DFT results

formula & symmetry & case & theory & remark & result \\
\hline
Hf$_{5}$AlPb$_{2}$ & - & (101) surface slab, ~7 Å thick, outermost Pb replaced by Sn & HSE06 & - & calculated bandgap energy 0.0 eV \\
Sc$_{4}$ZrAg$_{5}$ & P4/mmm & - & HSE06 & doubtful: it includes the strain energy of another functional's geometry & formation enthalpy -0.2 eV atom⁻¹ \\